DFT results

When Cu substituting for Sn (6-fold site) in Sn3O4 [P21/c] (1 in 12) is calculated with r²SCAN (remark: doubtful: it includes the strain energy of another functional's geometry), the substitution energy is 4.91 eV.
We ran optPBE-vdW on a Br-on-O substitution (BrO) in scheelite-type ZrSiO4 (1/16 substitution) (remark: doubtful: it includes the strain energy of another functional's geometry) and found that its substitution energy is 7.63 eV.
We ran PET-OMAD-S (machine-learned potential) on Al substituting for Au in Au3Cu [Pm-3m] (1 in 24) and found that its substitution energy is -0.93 eV.
When a Na-on-Sr substitution (NaSr) in TiSc2SrO6 [Pmn21] (1/4 substitution) is calculated with r²SCAN, the substitution energy is 4.36 eV.
We ran rVV10 on a Bi-on-Se substitution (BiSe) (site 1 of 4) in MoNbTi2Se8 [P1] (1/32 substitution) and found that its substitution energy is 1.72 eV.
When an O-on-Cl substitution (OCl) (2-fold site) in MnKCl3 [I4/mcm] (1/24 substitution) is calculated with HSE06, the substitution energy is 1.67 eV.
We ran r²SCAN on S substituting for O (next to 2 Ru and 1 W) in RuWO5 [Amm2] (1 in 20) (remark: doubtful: two programs disagree under PBEsol) and found that its substitution energy is 2.75 eV.
When a Ge-on-Sb substitution (GeSb) in Zn2Si2As3Sb [C2] (1/4 substitution) is calculated with PBEsol, the substitution energy is 0.48 eV.